Calculated properties

[HSE06-D3(BJ)//r2SCAN+rVV10] silanol-terminated alpha-cristobalite SiO2 (101) surface, 4.9 OH nm⁻², all single silanols, etch step (*NH)2(*O)SiF + H(g) → (*NH)(*O)SiHF + *NH• (H• breaking the Si-N back bond, from the Si side; NH in place of two of the site's O neighbours), 1.63 nm² cell (remark: this method missed its lab check on barriers; semilocal DFT tends to lower or remove radicals' barriers): intrinsic barrier from the adsorbed state = 1.34 eV, transition-state energy vs. reactants at infinite separation = 1.30 eV, effective activation energy E_a,eff (largest uphill climb from any state to a later one) = 1.34 eV
[rev-vdW-DF2//r2SCAN+rVV10] H-terminated Si(001)-(2×1), reaction Si2H6(g) + H* → Si2H5* + H2(g) (exchange with a surface group; the molecule's Si atom gives one of its own H atoms to the leaving group, and takes the surface's) at a surface Si atom, 2.36 nm² cell (remark: not checked against measurements): forward reaction barrier from the adsorbed state = 2.08 eV, saddle-point energy relative to the separated reactants = 1.73 eV, backward barrier from the adsorbed products = 2.14 eV, overall kinetic barrier for reaction and desorption (largest cumulative climb between any state and a later one) = 2.08 eV